DFT results

formula; theory; remark; result
non-crystalline Te-As-Ge (30 at.% As and 30 at.% Ge, balance Te); r²SCAN+rVV10; a learned potential made the glass; "ρ 5.226 g/cm^3; Young's modulus 25.8 GPa; average coordination number Z 2.95; average nearest-neighbor bond length 2.591 angstrom; formation energy per atom 0.0756 eV per atom"
non-crystalline Zn0.18Ge0.05Te0.77O1.82; r²SCAN+rVV10; a learned potential made the glass; "ρ 5.455 g/cm^3; Young's modulus 45.0 GPa; ⟨CN_cation⟩ 4.10; average nearest-neighbor bond length 1.957 angstrom; formation energy per atom -1.19 eV per atom"
non-crystalline Nb0.55Si0.29Ti0.16O2.27; r²SCAN+rVV10; a learned potential made the glass; "ρ 3.582 g/cm^3; Young's modulus 69.0 GPa; ⟨CN_cation⟩ 5.01; average nearest-neighbor bond length 1.861 angstrom; formation energy per atom -2.92 eV per atom"
non-crystalline In0.14Te0.67Se0.19; r²SCAN+rVV10; a learned potential made the glass; "ρ 5.640 g/cm^3; Young's modulus 20.1 GPa; average coordination number Z 2.70; average nearest-neighbor bond length 2.779 angstrom; formation energy per atom -0.0941 eV per atom"
non-crystalline silicon aluminum lanthanum boron oxynitride (Al/(Si+Al+La+B) = 0.26, La/(Si+Al+La+B) = 0.14, B/(Si+Al+La+B) = 0.06, N/(N+O) = 0.45); r²SCAN+rVV10; a learned potential made the glass; "ρ 3.470 g/cm^3; Young's modulus 132 GPa; ⟨CN_cation⟩ 4.39; average nearest-neighbor bond length 1.910 angstrom; formation energy per atom -2.23 eV per atom"
non-crystalline Al0.57Y0.22Hf0.21O1.6; r²SCAN+rVV10; a learned potential made the glass; "ρ 5.161 g/cm^3; Young's modulus 128 GPa; ⟨CN_cation⟩ 5.32; average nearest-neighbor bond length 2.011 angstrom; formation energy per atom -3.48 eV per atom"
a-Ni0.69La0.16Ir0.15; r2SCAN; a learned potential made the glass; "ρ 10.29 g/cm^3; average nearest-neighbor bond length 2.706 angstrom; formation energy per atom -0.102 eV per atom"
a-Ni0.55Co0.34Au0.11; r2SCAN; a learned potential made the glass; "ρ 10.55 g/cm^3; average coordination number Z 12.1; average nearest-neighbor bond length 2.526 angstrom; formation energy per atom 0.140 eV per atom"
non-crystalline W0.4Te0.6O2.4; r²SCAN+rVV10; a learned potential made the glass; "ρ 5.992 g/cm^3; Young's modulus 44.5 GPa; ⟨CN_cation⟩ 4.68; average nearest-neighbor bond length 1.929 angstrom; formation energy per atom -1.62 eV per atom"
amorphous Sb10Se68Te22; r²SCAN+rVV10; a learned potential made the glass; "ρ 4.869 g/cm^3; Young's modulus 15.5 GPa; formation energy per atom 0.0393 eV per atom"
non-crystalline Sn0.55Ga0.25In0.2Ox; r²SCAN+rVV10; a learned potential made the glass; "ρ 6.346 g/cm^3; Young's modulus 116 GPa; ⟨CN_cation⟩ 5.57; average nearest-neighbor bond length 2.049 angstrom; formation energy per atom -1.81 eV per atom"
amorphous Sn80Zr12In8 oxide; r²SCAN+rVV10; a learned potential made the glass; "ρ 6.401 g/cm^3; Young's modulus 121 GPa; ⟨CN_cation⟩ 5.90; average nearest-neighbor bond length 2.082 angstrom; formation energy per atom -1.96 eV per atom"